First-principles data

[LAK on r²SCAN geometries] underdense amorphous InGaZnO₄ of density 5.24 g/cm³, O atom (bonded to 1 In, 2 Ga and 1 Zn; to 1 In, 1 Ga and 2 Zn without the defect; 3.51 Å from the defect) at interstitial H (charge -1; as a hydroxyl; nearest metals In at 2.6 Å, Zn at 2.6 Å, Ga at 3.0 Å, Ga at 3.0 Å and Ga at 3.1 Å) (remark: such values missed their lab check; a learned potential made the glass; metals trap two of the electrons, and in HSE06 such forms are almost never as stable as charge +1): ¹⁷O NMR quadrupolar coupling parameter C_Q = -2.30 MHz